DFT results

formula; system; functional; remark; segregation energy from a substitutional site in bulk Ru (negative if bound) (most stable site) [eV]
Al at the Σ13 (31-40) symmetric tilt grain boundary about [0001] in hcp Ru; one solute atom per 0.83 nm²; RPBE; the same calculation in r2SCAN missed its lab check; -0.69